DFT results

r²SCAN predicts that a CrMn₇Si₂B₃(1 0 2) slab [Pmmn] (remark: on (102), next to Mn, at a higher saddle than the lowest, with the bond at 1.20 Å) has a DFT-r2SCAN transition-state energy for bond cleavage in N₂ of 0.31 eV.